First-principles data

Q: What does r²SCAN ΔSCF on r²SCAN+rVV10 geometries give for a surface Hf atom (bonded to 6 O, and to O of the adsorbate; 1.8 Å below the adsorbate-free surface's top heavy atom) beside the adsorbed product of the step O-H* + O-Hf(OMe)3* → (O)2Hf(OMe)2* + MeOH (earlier: Hf(OMe)4 monomer binds at O-H and loses OMe as MeOH) on hydroxylated monoclinic HfO2(-111), with 2.3 terminal OH and 2.3 bridging OH per nm² (coverage 0.76 per nm²) (remark: its lab check passed, but had no case like this; its calibration, in a metal, may not carry over; the product may have lower forms; less sure for a transition metal in a compound)?
A: The core-level Hf 4f7/2 binding energy (from the vacuum level of the adsorbate-free surface, calibrated to one measured line) is 21.40 eV.